DFT results

amorphous oxide of In and Ga in the atomic ratio 2:1, O atom (bonded to 3 Ga; 2.76 Å from the defect) at an O vacancy holding one H (charge +1; as H on metal; the missing O was bonded to 2 In and 2 Ga; nearest metals Ga at 1.8 Å, Ga at 2.6 Å, In at 2.7 Å, Ga at 3.5 Å and Ga at 3.5 Å) by r2SCAN meta-GGA (remark: such values missed their lab check; a learned potential made the glass; includes a lasting rearrangement of the glass) -> quadrupole coupling C_Q of ¹⁷O 4.80 MHz, field-gradient asymmetry η 0.10
amorphous In-Ga-Zn-O (In:Ga:Zn = 2:1:1), O atom (bonded to 1 In, 1 Ga and 2 Zn; 3.03 Å from the defect) at an O vacancy holding one H (charge -1; as H on metal; the missing O was bonded to 3 In and 1 Zn; nearest metals In at 1.8 Å, In at 2.1 Å, Zn at 2.2 Å, In at 2.3 Å and Ga at 3.2 Å) by LAK on r²SCAN geometries (remark: such values missed their lab check; a learned potential made the glass; it may ionize in a larger cell; metals trap two of the electrons, and in HSE06 such forms are almost never as stable as charge +1) -> quadrupole coupling C_Q of ¹⁷O 4.31 MHz
amorphous In-Ga-Zn oxide (In:Ga:Zn = 10:1:1), O atom (bonded to 3 In and 1 Zn at 1.99 to 2.18 Å), defect-free, quenched sample 7 by HSE06 on r²SCAN geometries (remark: such values missed their lab check; a learned potential made the glass) -> quadrupole coupling C_Q of ¹⁷O 1.58 MHz
amorphous oxide of Ga and Zn in the atomic ratio 1:5, O atom (bonded to 4 Zn; 4.00 Å from the defect) at an O vacancy holding one H (charge +1; as H on metal; the missing O was bonded to 5 Zn; nearest metals Zn at 1.9 Å, Zn at 2.3 Å, Zn at 2.3 Å, Zn at 2.4 Å and Zn at 2.7 Å) by LAK on r²SCAN geometries (remark: such values missed their lab check; a learned potential made the glass) -> quadrupole coupling C_Q of ¹⁷O 1.76 MHz